{"formula": "BiFeIn2O6", "sg": "R3", "xc": "r2SCAN+U", "averaged Bi self-IFC [N/m]": 194, "averaged Fe self-IFC [N/m]": 200, "averaged In self-IFC [N/m]": 246, "averaged O self-IFC [N/m]": 155}
{"formula": "Gd5As2O10I", "sg": "C2/m", "xc": "r2SCAN", "averaged Gd self-IFC [N/m]": 201, "averaged As self-IFC [N/m]": 403, "averaged O self-IFC [N/m]": 172, "averaged I self-IFC [N/m]": 71}
{"formula": "As2Ba2Mn", "sg": "Ibam, no. 72", "xc": "r2SCAN+rVV10", "averaged Ba self-IFC [N/m]": 60, "averaged Mn self-IFC [N/m]": 98, "averaged As self-IFC [N/m]": 83}
{"formula": "CaGa2P2", "sg": "P63/mmc", "xc": "r2SCAN", "averaged Ca self-IFC [N/m]": 81, "averaged Ga self-IFC [N/m]": 139, "averaged P self-IFC [N/m]": 147}
{"formula": "Ag2CuMnO4", "sg": "P2/m", "xc": "r2SCAN+U", "averaged Ag self-IFC [N/m]": 136, "averaged Cu self-IFC [N/m]": 202, "averaged Mn self-IFC [N/m]": 416, "averaged O self-IFC [N/m]": 212}
{"formula": "B2Ca2O6Zn", "sg": "C2/m, no. 12", "xc": "r2SCAN", "averaged Ca self-IFC [N/m]": 110, "averaged Zn self-IFC [N/m]": 147, "averaged B self-IFC [N/m]": 624, "averaged O self-IFC [N/m]": 305}
{"formula": "β-SV3", "xc": "r2SCAN", "averaged V self-IFC [N/m]": 189, "averaged S self-IFC [N/m]": 228}
{"formula": "LiClO4·3H2O", "sg": "P63mc, no. 186", "xc": "r2SCAN+rVV10", "averaged Li self-IFC [N/m]": 64, "averaged H self-IFC [N/m]": 288, "averaged Cl self-IFC [N/m]": 1310, "averaged O self-IFC [N/m]": 454}
{"formula": "BaMnSbF", "sg": "P4/nmm", "xc": "r2SCAN+rVV10", "averaged Ba self-IFC [N/m]": 88, "averaged Mn self-IFC [N/m]": 87, "averaged Sb self-IFC [N/m]": 108, "averaged F self-IFC [N/m]": 56}
{"formula": "BiCaFSe2", "sg": "P4/nmm, no. 129", "xc": "r2SCAN+rVV10", "averaged Ca self-IFC [N/m]": 78, "averaged Bi self-IFC [N/m]": 110, "averaged Se self-IFC [N/m]": 79, "averaged F self-IFC [N/m]": 71}
{"formula": "CoMnSb", "sg": "Fm-3m, no. 225", "xc": "r2SCAN", "averaged Mn self-IFC [N/m]": 114, "averaged Co self-IFC [N/m]": 169, "averaged Sb self-IFC [N/m]": 160}
{"formula": "MgO3Pd", "sg": "R3c, no. 161", "xc": "r2SCAN", "averaged Mg self-IFC [N/m]": 188, "averaged Pd self-IFC [N/m]": 520, "averaged O self-IFC [N/m]": 232}
{"formula": "CaNiO7P2", "sg": "P-1, no. 2", "xc": "r2SCAN+U", "averaged Ca self-IFC [N/m]": 122, "averaged Ni self-IFC [N/m]": 159, "averaged P self-IFC [N/m]": 1031, "averaged O self-IFC [N/m]": 365}
{"formula": "Mg8Mn3O11", "sg": "R-3m", "xc": "r2SCAN+U", "averaged Mg self-IFC [N/m]": 180, "averaged Mn self-IFC [N/m]": 149, "averaged O self-IFC [N/m]": 177}
{"formula": "PrIn2Cl5", "sg": "Pnma", "xc": "r2SCAN+rVV10", "averaged Pr self-IFC [N/m]": 140, "averaged In self-IFC [N/m]": 22, "averaged Cl self-IFC [N/m]": 49}
{"formula": "In2O5Sn", "sg": "Pnma, no. 62", "xc": "r2SCAN", "averaged In self-IFC [N/m]": 205, "averaged Sn self-IFC [N/m]": 498, "averaged O self-IFC [N/m]": 210}
{"formula": "CeN5Y4", "sg": "I4/m, no. 87", "xc": "r2SCAN", "averaged Ce self-IFC [N/m]": 226, "averaged Y self-IFC [N/m]": 190, "averaged N self-IFC [N/m]": 122}
{"formula": "MgO6PtTa", "sg": "P42nm, no. 102", "xc": "r2SCAN", "averaged Mg self-IFC [N/m]": 153, "averaged Pt self-IFC [N/m]": 735, "averaged Ta self-IFC [N/m]": 256, "averaged O self-IFC [N/m]": 222}
{"formula": "marcasite-type FeSe2", "xc": "r2SCAN", "averaged Fe self-IFC [N/m]": 241, "averaged Se self-IFC [N/m]": 196}
{"formula": "ScRu2", "sg": "P63/mmc", "xc": "r2SCAN", "averaged Sc self-IFC [N/m]": 102, "averaged Ru self-IFC [N/m]": 159}
{"formula": "NOP", "sg": "I212121, no. 24", "xc": "r2SCAN", "averaged P self-IFC [N/m]": 897, "averaged O self-IFC [N/m]": 393, "averaged N self-IFC [N/m]": 538}
{"formula": "B12H12Rb2", "sg": "Fm-3, no. 202", "xc": "r2SCAN", "averaged Rb self-IFC [N/m]": 25, "averaged B self-IFC [N/m]": 445, "averaged H self-IFC [N/m]": 151}
{"formula": "KN5", "sg": "Pnma, no. 62", "xc": "r2SCAN", "averaged K self-IFC [N/m]": 34, "averaged N self-IFC [N/m]": 579}
{"formula": "pyrochlore O7Tb2Ti2", "xc": "r2SCAN", "averaged Tb self-IFC [N/m]": 203, "averaged Ti self-IFC [N/m]": 283, "averaged O self-IFC [N/m]": 196}